Computed values

ωB97M-V//ωB97X-D3(BJ) predicts that gaseous BBr3(NHMe2) (name: tribromo(dimethylamine)boron) has a Br 4p component of the MO emptied upon vertical ionization of 99 % and a r$_{rms}$ (ionized orbital, vertical ionization) of 2.3 Å.